Simulation summary

[r2SCAN, of the electrons alone, at long wavelengths] barium niobium oxide (Ba4Nb2O9) (space group P-3c1): Δn = 0.081, real part of the refractive index = 1.989
[r2SCAN meta-GGA] yttrium gallium nitride (Y2GaN3) (space group C2/c): κ_L along a at 300 K (BTE, r2SCAN) = 2.24 W/m-K, lattice thermal conductivity along the b axis at 300 K (BTE, r2SCAN) = 3.10 W/m-K, lattice thermal conductivity κ_L in the c direction at 300 K from the phonon BTE with the r2SCAN functional = 2.79 W/m-K, κ-weighted median phonon MFP (r2SCAN, BTE, 300 K) = 18.5 nm, Tr(κ_L)/3 of the isotopically pure material at 300 K (BTE, r2SCAN functional) = 2.72 W/m-K, Γ_4ph/Γ_total of heat-carrying phonons at 300 K (r2SCAN, BTE) = 10.0 %
[r2SCAN meta-GGA] Mn-Fe-Ga compound MnFe6Ga6 (space group Immm): formation enthalpy = -0.15 eV per atom
[r2SCAN meta-GGA] calcium tin oxide (Ca2SnO4) (space group Pbam), (011) face: surface energy per unit area = 1.38 J/m2
[Ziman's formula (on r2SCAN's electron-phonon coupling, with PBEsol's spin-orbit correction)] scandium thallium oxide (Sc10Tl4O3) (space group I4/mmm): temperature coefficient of resistivity (TCR) due to electron-phonon scattering at 300 K = 0.391 % per K
[r2SCAN meta-GGA] ScTi2N3 (space group Immm), (103) surface: vacuum work function = 2.46 eV
[r2SCAN+rVV10] ordered Sn0.5Ge0.5O2 (space group I41md): formation enthalpy = -1.88 eV per atom
[r2SCAN with independent particles and HSE06's gap] post-titanite CaGe2O5: ν_d = 51.3, polarization-dependent absorption edge shift = 0.14 eV, IPA optical dielectric constant = 3.42, photovoltaic efficiency limit for an absorber thickness of 500 nm = 0.0 %, α(589 nm) = 0.00 per μm
[r2SCAN meta-GGA] zirconium titanium nitride (Zr2TiN) (space group Immm): minimum over directions of the phonon-limited resistivity ρ at 300 K (r2SCAN, with SOC correction if any) = 21.87 μΩ·cm
[Boltzmann transport at a constant relaxation time (r2SCAN's bands fitted to HSE06's, with spin-orbit coupling)] Ag2InGaSe4 (space group I-4), temperature: 900, bands: hse06, doping: 19: CRTA Seebeck coefficient α at n_h = 10¹⁹ cm⁻³ and T = 900 K = 486 uV/K, conductivity mass of holes (p = 10¹⁹ cm⁻³, T = 900 K) = 1.03 m₀, complexity factor at 900 K under 10¹⁹ cm⁻³ hole doping = 1.7, maximum p-type power factor at 900 K (τ = 10 fs) = 39.8 μW/(cm K²), p-type PF_max (best axis, 900 K, τ = 10 fs) = 43.0 μW/(cm K²), peak σS² along the most favourable axis relative to σS² along the least favourable axis at equal p-type doping (900 K) = 1.1
[r2SCAN, from the optical spectrum] manganese iron silicide (Mn2Fe3Si) (space group I41/amd): free-carrier plasma frequency ω_p = 2.17 eV
[HSE06 hybrid DFT] strontium silver oxide (Sr5Ag2O8) (space group I4/mmm): theoretical direct gap E_g^dir = 2.34 eV
[r2SCAN meta-GGA] strontium copper germanide (Sr3Cu4Ge4) (space group Immm): ρ(300 K) = 31.7 μΩ·cm
[Boltzmann equation in r2SCAN+rVV10] bismuth indium telluride (BiInTe2) (space group R-3m): off-diagonal fraction κ_OD/κ_L at 300 K (BTE, r2SCAN) = 7.91 %, average frequency-normalised phonon linewidth at 300 K (Boltzmann transport, r2SCAN) = 3.02 %
[r2SCAN meta-GGA] Al2GeSe (101) surface (space group I-42d) (remark: may be polar): surface energy per unit area = 0.87 J/m2
[r2SCAN meta-GGA] Pr-Rh-Cu compound Pr2Rh2Cu (space group C2/c), (110) face: vacuum work function = 2.47 eV